reaction Ir(EtCp)(cod)* → Ir(cyclo[C(CHCH3)CHCHCHCH])(cod)* + H* on Ir(211) precovered with 7.7 CO per nm², 1.82 nm² cell, cod: 1,5-cyclooctadiene; RPBE//rev-vdW-DF2 (remark: the clean surface was searched harder than the layer; it binds differently on the clean surface); transition-state destabilization relative to the clean surface, both energies referenced to the gas (positive = less stable): 1.74 eV
surface reaction SiH(CH3)3_ads → Si(CH3)3_ads + H_ads on Mo(110) with 10.7 × 10¹⁴ cm⁻² of preadsorbed Si, periodic surface cell of 1.12 square nanometres; rev-vdW-DF2 (remark: this method missed its lab check on clean surfaces' barriers; the clean surface's value is doubtful); transition-state destabilization relative to the clean surface, both energies referenced to the gas (positive = less stable): -0.03 eV
dissociation of adsorbed SiH3N(CH3)2 into adsorbed SiH2N(CH3)2 and H on PF3-precovered Ni/Si-terminated NiSi(111) (2.6 PF3/nm²), periodic surface cell of 1.16 square nanometres; r2SCAN+rVV10//rev-vdW-DF2 (remark: the same calculation in rev-vdW-DF2 missed its lab check on clean surfaces' barriers; the saddle has no imaginary mode on a rigid slab; the layer rearranges into a higher form than its reference, and a lower one may exist; it binds differently on the clean surface; the clean surface's value is doubtful); transition-state destabilization relative to the clean surface, both energies referenced to the gas (positive = less stable): 0.30 eV
reaction Rh(acac)3* + O* → Rh(CH3C(O)CHC(CH2)O)(acac)2* + OH* on Rh(211) precovered with 5.6 O per nm², 1.78 nm² cell, acac: acetylacetonate; optB88-vdW//rev-vdW-DF2 (remark: the same calculation in rev-vdW-DF2 missed its lab check on clean surfaces' barriers; the clean surface's cell may differ in width); transition-state destabilization relative to the clean surface, both energies referenced to the gas (positive = less stable): 1.79 eV
reaction Ru(CH2CHCH2)2(cod)* → Ru(CH2CHCH2)2* + cod* on Ru(0001) precovered with 7.5 NH per nm², 1.59 nm² cell, cod: 1,5-cyclooctadiene; r2SCAN+rVV10//rev-vdW-DF2 (remark: the same calculation in rev-vdW-DF2 missed its lab check on clean surfaces' barriers; the layer has a lower arrangement that the search missed; it binds differently on the clean surface; the clean surface's value is doubtful); transition-state destabilization relative to the clean surface, both energies referenced to the gas (positive = less stable): 1.79 eV
decomposition of HCl* to Cl* and H* on the (011) surface of PtSi indexed with b < a < c, Si-terminated and precovered with 7.6 Pt per nm², periodic surface cell of 1.58 square nanometres; RPBE//rev-vdW-DF2 (remark: the layer has a lower arrangement that the search missed; the saddle has no imaginary mode on a rigid slab; it binds differently on the clean surface); transition-state destabilization relative to the clean surface, both energies referenced to the gas (positive = less stable): -0.01 eV
reaction Ru(C6H6)(chd)* → Ru(cyclo[CH2CHCHCHCHCH])(C6H6)* + H* on Al-terminated RuAl(100) precovered with 1.9 CH3CH(CH2)CH3 per nm², 1.61 nm² cell, chd: 1,3-cyclohexadiene; r2SCAN+rVV10//rev-vdW-DF2 (remark: the same calculation in rev-vdW-DF2 missed its lab check on clean surfaces' barriers; it binds differently on the clean surface); transition-state destabilization relative to the clean surface, both energies referenced to the gas (positive = less stable): -0.02 eV
reaction MoO2Br2* + H* → MoO2Br* + HBr* on Si-terminated tetragonal MoSi2(112) precovered with 7.3 H per nm², periodic surface cell of 1.24 square nanometres; r2SCAN+rVV10//rev-vdW-DF2 (remark: the same calculation in rev-vdW-DF2 missed its lab check on clean surfaces' barriers; the surface itself rearranges; the layer rearranges into a higher form than its reference, and a lower one may exist; the clean surface's value is doubtful); transition-state destabilization relative to the clean surface, both energies referenced to the gas (positive = less stable): 0.41 eV